Simulation summary

| formula | symmetry | system | method | remark | result |
|---|---|---|---|---|---|
| YRuSi | Pnma, no. 62 | after r2SCAN structural relaxation, unit cell with b < a < c | r2SCAN | - | v$_{F}$ (Fermi-surface average) 2.96 ×10⁵ m/s |
| an isolated pair of neutral F and Hg atoms | - | lowest electronic state found, spin-unrestricted | scalar-relativistic r²SCAN | - | net number of unpaired electrons at 1.2 Å 1; net number of unpaired electrons at 1.3 Å 1; net number of unpaired electrons at 1.4 Å 1; net number of unpaired electrons at 1.5 Å 1; net number of unpaired electrons at 1.6 Å 1; net number of unpaired electrons at 1.8 Å 1 |
| a-SiOₓ (x = 1.5, Si$_{44}$O$_{66}$ model) | - | reaction Si-Si + H2O → Si-OH + H-Si of one molecule with one Si-Si bond, representative site, bond length 2.33 Å, first shell of attacked Si: 3 O + 1 Si, first shell of leaving Si: 1 O + 3 Si at 104°, 108°, 114° to the bond | r²SCAN+rVV10 | this method missed its lab check on reaction energies; the glass is a bond-switching model | E(product) − E(empty glass) − E(free molecule) -0.62 eV |
| substitutional Y on the Hf site with a paired O vacancy at the 180° domain boundary on the (010) plane in polar Pca2₁ HfO$_{2}$ | - | same sign of tetragonal distortion in both domains, no polar-layer offset, defect of charge +1 at fractional coordinates (0, 0, 0) and (-0.25, -0.25, 0.25) of the paraelectric parent, 3-coordinated oxygen site, wall area 53 Å² per defect | r²SCAN+rVV10 | not checked against measurements; the wall slides freely from some places; uncorrected for its images' field, which can attract the wall | energy of attraction between the defect and the domain wall (negative if they repel) 1.251 eV |
| the aqueous cleavage of the Si-O bond of Si(OH)-O at a bridgehead of the cage Si(OSiH2O)3SiH (a cluster model of SiO2) by water | - | 3 further explicit waters, in pure water, associative path | ωB97M-V/SMD//B3LYP-D4 | this method missed its lab check | ΔE$_{el}$(separated reactants → reactant complex) -35.4 kJ/mol; electronic energy of TS1 (Si–O bond formation) relative to the isolated reactants -7.6 kJ/mol; E$_{elec}$ rel. to isolated reactants (INT, adduct) -12.1 kJ/mol; E$_{el}$(TS2, Si–O breaking and 3 H transfers) − E$_{el}$(separated reactants) 35.7 kJ/mol; ΔE$_{elec}$ of the product complex vs. separated reactants -41.5 kJ/mol |
| the gas-phase dissociative ionization e⁻ + ZnMe(NiPr2) → Zn(NiPr2)⁺ + CH3 + 2 e⁻ | - | - | B2GP-PLYP-D3(BJ)//ωB97X-D3(BJ) | not checked against measurements; a ground state's spin is unsure | thermochemical threshold E$_{th}$(0 K) 10.15 eV |
| the reaction Ru(hfac)* + H* → Ru* + Hhfac* on Ru(0001) | - | Hhfac: hexafluoroacetylacetone (enol), hfac: hexafluoroacetylacetonate | harmonic transition-state theory on optB88-vdW//rev-vdW-DF2 | the same calculation in rev-vdW-DF2 missed its lab check on barriers; the saddle is only one stage's, and another may be higher; the barrier may be far too high, as the path may not begin at the reactant's lowest pose; DFT didn't follow the whole path | log10 of the forward rate constant in site⁻¹ s⁻¹ at 200 °C and unit coverages -4.7; log10 of the forward rate constant in site⁻¹ s⁻¹ at 300 °C and unit coverages -1.5; log10 of the forward rate constant in site⁻¹ s⁻¹ at 400 °C and unit coverages 0.8; log₁₀(k_−1/s⁻¹), reverse step, per site with θ = 1 for each reacting adsorbate, T = 300 °C 2.2 |
| amorphous form of InGaZnO$_{4}$ | - | O atom (bonded to 2 In and 2 Zn; 1.81 Å from the defect) at interstitial H (charge +1; as a hydroxyl; nearest metals Zn at 2.3 Å, Zn at 2.5 Å, In at 2.5 Å, In at 2.6 Å and In at 2.8 Å) | LAK on r²SCAN geometries | such values missed their lab check; a learned potential made the glass | ¹⁷O quadrupole coupling constant (C_Q) -3.23 MHz |
| polar orthorhombic (Pca21) ZrO2 | - | (111) film at +2% biaxial strain, uniform polarization reversal with oxygen crossing the cation planes, through Pbcm | r²SCAN+rVV10 | this method missed its lab check; real films switch at far lower fields | homogeneous-switching coercive field from the path's steepest slope, forward 14.5 MV/cm; ideal coercive field from the steepest point of the switching energy profile, backward 14.4 MV/cm |
| surface reaction CH$_{3}$CH$_{2}$CH$_{2}$(ads) → CH$_{3}$CH$_{2}$CH(ads) + H(ads) on ScSi(010) with mixed Sc/Si termination (c < a < b) | - | - | RPBE//rev-vdW-DF2 | the program warned about an electronic state | intrinsic activation energy of the surface step, from the adsorbed reactant 1.76 eV |
| amorphous Al$_{2}$O$_{3}$ with 7.2 OH/nm² | - | reaction PH3 → PH2* + H* (with the H going to the surface's O), cell footprint 1.11 nm² | ωB97M-V//r²SCAN+rVV10 | r2SCAN+rVV10 missed its lab check on barriers; one patch of a glass that a learned potential made; other bonds change too; the slab has a lower form | E$_{TS}$ − E(separated reactants) 0.99 eV |
| gaseous NCl2⁻ | - | triplet, in loosely held pieces, anion of: nitrogen dichloride | ωB97X-D3(BJ) | - | harmonic wavenumber of normal mode 1 of 4 in order of increasing frequency 110 cm-1; harmonic wavenumber of normal mode 2 of 4 in order of increasing frequency 111 cm-1; harmonic wavenumber of normal mode 3 of 4 in order of increasing frequency 123 cm-1; harmonic wavenumber of normal mode 4 of 4 in order of increasing frequency 891 cm-1 |
| fragmentation of Ir(211)-bound SiHOC(CF$_{3}$)(CHC(CF$_{3}$)(O)) into SiH and hexafluoroacetylacetonate (hfac) adsorbates | - | hfac: hexafluoroacetylacetonate | rev-vdW-DF2 | - | r(O···Si) of the scissile bond in the transition structure 2.00 Å; modulus of the imaginary harmonic frequency of the transition structure on a rigid slab 174 cm-1; net Bader charge of the adsorbate at the transition state -0.08 e; zero-point energy contribution to the forward activation barrier -0.02 eV |
| gaseous GeCl2(NMe2) | - | name: dichloro(dimethylamido)germanium | binary-encounter-Bethe (BEB) theory on Hartree-Fock orbitals with an ωB97M-V threshold | not checked against measurements; its ionization threshold is unsure | maximum total electron-impact ionization cross section 16.5 Å²; peak position of the electron-impact ionization cross section 72 eV |
| wurtzite Al0.67Sc0.33N with B on 16.7% of the cation sites | - | (0001) film at -3% biaxial strain, one quasi-random Al24Sc16B8N48 cell, uniform polarization reversal through the layered hexagonal structure | LDA | not checked against measurements | transition-state energy for polarization switching, relative to the initial polar state 275.7 meV per formula unit; energy difference between the reversed and initial states at fixed dopant positions 15.8 meV per formula unit |
| ZnO (zinc monoxide) | - | platinum incorporated on the zinc sublattice, charge +1, spin 1/2, about Cs symmetry, nucleus: O with 3 Zn at 1.93 to 2.03 Å and 1 Pt at 2.03 Å, 2.03 Å from the atom with the most spin, mean of 2 alike | HSE06 | - | PAW-sphere p spin population of the atom 0.033 electrons |
| the first transition state in the aqueous oxidation of the Si-Si bond of SiH2(OH)-SiH2PH2 (a cluster model of phosphorus-doped silicon) by H2O2 | - | 3 further explicit waters, etchant at 1 mol/L, multistep oxidation; at this point: Si-O forms and H transfer | B3LYP-D4/C-PCM | - | silicon–silicon separation along the bond to the leaving group 2.360 Å; imaginary frequency (absolute value) 404 cm-1; bond-forming Si–O distance 1.996 Å; bond angle between the attacking and departing groups 86 deg |
| gas-phase reaction SiH3(OAc) → SiH3 + OAc | - | - | a collision-limit estimate on PBE0-D3(BJ) | not checked against measurements | log10 of the upper limit to the high-pressure-limit rate constant (s⁻¹) at 200 °C -30.3; log10 of the upper limit to the high-pressure-limit rate constant (s⁻¹) at 300 °C -21.8; log10 of the upper limit to the high-pressure-limit rate constant (s⁻¹) at 400 °C -15.8 |
| gaseous hexafluoroethane (C2F6) | - | C atom (bonded to 3 F and C; one of 2 alike), one molecule in free space | HSE06 ΔSCF on r²SCAN+rVV10 geometries | - | C 1s photoelectron peak position on a vacuum-referenced binding-energy scale calibrated with one experimental line 299.91 eV; C 1s CLS relative to C coordinated to 4 H in an isolated CH$_{4}$ molecule 9.07 eV |
| hexagonal vanadium diboride | - | r2SCAN-relaxed structure | HSE06 | - | v$_{F}$ (Fermi-surface average) 6.84 ×10⁵ m/s |
| vacuum-separated HfO$_{2}$ (101) slab containing 3 cation planes and constructed from the non-centrosymmetric orthorhombic structure (space group Pca2_1) | - | bulk polarization along c, pristine surfaces, named by the polarization of the unrelaxed slab | r²SCAN+rVV10 | not checked against measurements; the film left that phase as it relaxed, and what it became depends on the search | mean M–(μ_2-O) bond distance on the face with negative bound charge 1.99 Å; average partial charge (Bader) of O with cation coordination number 2 at the negative polar surface -1.24 e; mean M–(μ_3-O) bond distance on the face with negative bound charge 2.13 Å; average partial charge (Bader) of O with cation coordination number 3 at the negative polar surface -1.32 e |
| W native oxide, modeled as a-WO$_{3}$ with 4.1 OH/nm² | - | bis(ethylcyclopentadienyl)ruthenium adsorbed on a full inhibitor layer of acetic acid (bound by AcOH + OH* → C2H3O2* + H2O; 3.4 per nm²), less one molecule per cell,, cell footprint 1.46 nm² | HSE06-D3(BJ)//r²SCAN+rVV10 | not checked against measurements; its electronic state is in doubt; one patch of a glass that a learned potential made | adsorption energy of the intact molecule, negative when bound -1.09 eV |
| gaseous CuCp(CO) | - | name: carbonyl(cyclopentadienyl)copper | ωB97X-D3(BJ) | - | net Hirshfeld charge on the Cu atom 0.39 e; q$_{Hirshfeld}$(Cp) -0.36 e; carbonyl ligand Hirshfeld charge q(CO) -0.03 e |
| gas-phase abstraction Ta((CH3)3CN)(N(CH3)2)3 + H → Ta(CH3C(CH2)(CH3)N)(N(CH3)2)3 + H2 | - | - | PW6B95-D3(BJ)//ωB97X-D3(BJ) | the same calculation in ωB97M-V missed its lab check on transition metals' reaction enthalpies | H(products) − H(reactants) at 298 K -4.7 kJ/mol |